TaOsSi (Pnma) was studied in r2SCAN, where its mass density equals 14.95 g/cm³, its decomposition energy ΔEd (compound minus competing phases) equals -124 meV atom⁻¹, its cohesive energy equals 7.52 eV atom⁻¹ and its electronic DOS g(EF) equals 0.57 per eV per atom.
Eu2(CN2)F2 (I4/mmm) was studied in r2SCAN (remark: the magnetic order is undecided), where its magnetic moment per atom equals 2.00 μB per atom.
Fe3CuN (Pm-3m, no. 221) was studied in PBE, where its magnetic moment per atom equals 1.39 μB per atom.
molybdenum oxytrifluoride (MoOF3) (I4mm, no. 107) was studied in r²SCAN+D4, where its formation energy per atom equals -2.50 eV atom⁻¹.